Simulation summary

crystal & space group & method & remark & atomic volume [Å^3/atom] \\
\hline
TiMo3Ga2C2 & P3m1 & PBEsol & - & 13 \\
ZrMgN$_{2}$ & No. 166 & PBEsol & - & 11 \\
CrMnO2F2 & Cmmm & r2SCAN+rVV10 & - & 10 \\
Cd$_{5}$S$_{2}$Se$_{2}$Te & No. 8 & PET-OMAD-S (machine-learned potential) & - & 28 \\
Au$_{6}$PdCo$_{2}$ & No. 12 & MACE-MPA-0 (machine-learned potential) & - & 16 \\
ordered Hf$_{0.25}$Zr$_{0.75}$O$_{2}$ & No. 21 & SevenNet-l3i5 (machine-learned potential) & - & 15 \\
SnCu$_{8}$ & No. 139 & r2SCAN+D3(BJ) & - & 12 \\
Ga$_{4}$NiRu$_{2}$La & No. 166 & r2SCAN & - & 17 \\
Ni$_{3}$Pt$_{2}$Si$_{2}$ & No. 12 & HSE06 & - & 12 \\
Al$_{2}$Mn$_{4}$TiTa & No. 123 & r2SCAN & doubtful & 14 \\
SrGe$_{2}$IBr$_{5}$ & No. 8 & r2SCAN+rVV10 & - & 33 \\
Li$_{2}$KAs & No. 59 & LDA & - & 22 \\